Simulation summary

At the PBEsol+D3(BJ) level, a neutral He interstitial in RbGeO6I in P312 (27-atom cell, from the pure elements) (remark: doubtful: it includes the strain energy of another functional's geometry) shows a formation energy of 0.08 eV.
According to PET-OMat-S (machine-learned potential), a neutral La-on-Ga antisite in LaScGa2 in P4/mmm (32-atom cell, from the pure elements) has a formation energy of 1.79 eV.
According to DFT-LDA, a neutral Ti vacancy in Hf3Ti2Ge3 in P63/mcm (32-atom cell, from the pure elements) (remark: doubtful: it includes the strain energy of another functional's geometry) has a formation energy of 2.92 eV.
According to PET-OMAD-S (machine-learned potential), a neutral Ta vacancy in Ta2Nb5 in I4/mmm (35-atom cell, Nb-rich) has a formation energy of 2.83 eV.
According to r²SCAN+rVV10+SOC, a neutral Sn vacancy (site 1 of 3) in Sn3GeSi10 in R3m (42-atom cell, from the pure elements) (remark: doubtful: it includes the strain energy of another functional's geometry) has a formation energy of 1.91 eV.
According to GGA-PBEsol, a neutral Al vacancy (site 1 of 6) in Ru4IrNiAl6 in P4mm (48-atom cell, from the pure elements) has a formation energy of 4.34 eV.
According to HSE06 hybrid DFT, a neutral Va_Te center (site 5 of 5) in ordered MoVS₁.₅Te₂.₅ in P3m1, No. 156 (relative to the pure elements, supercell of 36 atoms) (remark: doubtful: it includes the strain energy of another functional's geometry) has a formation energy of -0.41 eV.
At the HSE06 hybrid DFT level, a neutral Ce vacancy in CeNi2P2 in I4/mmm (25-atom cell, from the pure elements) (remark: doubtful: it includes the strain energy of another functional's geometry) shows a formation energy of 4.58 eV.
At the r2SCAN meta-GGA level, a neutral Heᵢ center in HfAuAl in P31m, No. 157 (relative to the pure elements, supercell of 27 atoms) shows a formation energy of 2.73 eV.
At the DFT-LDA level, a neutral v_Cd center in ordered Cd₀.₂₅Zn₀.₇₅Se₀.₅Te₀.₅ in Pmm2, No. 25 (relative to the pure elements, supercell of 32 atoms) (remark: doubtful: it includes the strain energy of another functional's geometry) shows a formation energy of 2.60 eV.
According to PET-OMat-S (machine-learned potential), a neutral vanadium-on-Si antisite (site 6 of 6) in V₂Co₃NiSi₆ in R3m, No. 160 (relative to the pure elements, supercell of 36 atoms) has a formation energy of 1.86 eV.
At the HSE06 hybrid DFT level, a neutral Se_Ag center in a sheet of AgSeO₃ (relative to the pure elements, supercell of 20 atoms) (remark: doubtful: it includes the strain energy of another functional's geometry) shows a formation energy of -3.13 eV.
At the LAK level, a neutral v_Ge center (site 1 of 6) in Ge₆SiC in R3m, No. 160 (relative to the pure elements, supercell of 32 atoms) (remark: doubtful: it includes the strain energy of another functional's geometry) shows a formation energy of 2.15 eV.
At the GGA-PBEsol level, a neutral As_Ga center (next to 1 As and 3 P) in ordered Ga₀.₃₇₅Al₀.₆₂₅P₀.₅As₀.₅ in R3m, No. 160 (relative to the pure elements, supercell of 48 atoms) shows a formation energy of 2.16 eV.
At the GGA-PBEsol level, a neutral Al interstitial in LuAuAl in P31m (27-atom cell, from the pure elements) shows a formation energy of 2.78 eV.
According to N12, a neutral Fe_Ni center in MnFe₂Ni in P6̄m2, No. 187 (relative to the pure elements, supercell of 36 atoms) (remark: doubtful: it includes the strain energy of another functional's geometry) has a formation energy of 0.21 eV.
At the GGA-PBEsol level, a neutral Liᵢ center in NaIn₂GaF₆ in Fm3̄m, No. 225 (relative to the pure elements, supercell of 40 atoms) shows a formation energy of 0.17 eV.
According to optPBE-vdW, a neutral v_Se center (site 4 of 6) in TaWMoSe₆ in Cm, No. 8 (relative to the pure elements, supercell of 27 atoms) (remark: doubtful: it includes the strain energy of another functional's geometry) has a formation energy of 2.86 eV.
At the r²SCAN+rVV10 level, a neutral v_Rh center (site 2 of 5) in CrFeRh₁₄ in P4/mmm, No. 123 (relative to the pure elements, supercell of 32 atoms) (remark: doubtful: it includes the strain energy of another functional's geometry) shows a formation energy of 1.82 eV.
According to mBEEF, a neutral Ti_W center in TiWB₂ in Amm2, No. 38 (relative to the pure elements, supercell of 28 atoms) (remark: doubtful: it includes the strain energy of another functional's geometry) has a formation energy of -0.78 eV.
According to TM, a neutral Si_Sc center in Sc₃Si₅ in P31m, No. 157 (supercell size: 24 atoms, chemical potential limit: Sc-rich) (remark: doubtful: it includes the strain energy of another functional's geometry) has a formation energy of 4.76 eV.
According to DFT-LDA, a neutral v_Cu center (next to 10 Cu and 2 Rh) in RhCu₇ in Fm3̄m, No. 225 (supercell size: 32 atoms, chemical potential limit: Rh-rich) (remark: doubtful: it includes the strain energy of another functional's geometry) has a formation energy of 2.04 eV.
According to BEEF-vdW, a neutral F interstitial in Rb2LiAlH6 in P-3m1 (60-atom cell, from the pure elements) (remark: doubtful: it includes the strain energy of another functional's geometry) has a formation energy of -3.18 eV.
At the GGA-PBEsol level, a neutral Va_Fe center in ScVFe₄ in F4̄3m, No. 216 (relative to the pure elements, supercell of 24 atoms) (remark: doubtful) shows a formation energy of 2.10 eV.
At the PET-MAD-S 1.6 (machine-learned potential) level, a neutral v_Al center (next to 6 Al, 4 Rh and 4 Ru) in RuRh₂NiAl₄ in P4mm, No. 99 (relative to the pure elements, supercell of 32 atoms) shows a formation energy of 3.81 eV.
At the r2SCAN meta-GGA level, a neutral Si_Cu center in BaCuSi in P2₁3, No. 198 (relative to the pure elements, supercell of 24 atoms) shows a formation energy of -0.15 eV.
According to r²SCAN+rVV10, a neutral v_Ni center (10-fold site) in Ni₈Sn₂Sb in Immm, No. 71 (relative to the pure elements, supercell of 33 atoms) has a formation energy of 0.50 eV.
At the r2SCAN meta-GGA level, a neutral Hf_Ni center (7-fold site) in HfNiSi in R3̄m, No. 166 (relative to the pure elements, supercell of 36 atoms) shows a formation energy of 5.77 eV.
According to r2SCAN meta-GGA, a neutral v_F center (site 2 of 3) in Sc₂InF₇ in Cmmm, No. 65 (relative to the pure elements, supercell of 30 atoms) has a formation energy of 6.71 eV.
According to GGA-PBEsol, a neutral v_Al center in Zr₃RhCu₂Al₃ in P31m, No. 157 (relative to the pure elements, supercell of 27 atoms) has a formation energy of 3.11 eV.
According to PET-OMat-S (machine-learned potential), a neutral v_Ru center in Ta₂CrRu in Fm3̄m, No. 225 (relative to the pure elements, supercell of 32 atoms) has a formation energy of 2.87 eV.
According to HSE06 hybrid DFT, a neutral v_Sn center (site 2 of 6) in ordered Sn₀.₆Ge₀.₃Si₀.₁ in Cm, No. 8 (relative to the pure elements, supercell of 30 atoms) (remark: doubtful: it includes the strain energy of another functional's geometry) has a formation energy of 1.77 eV.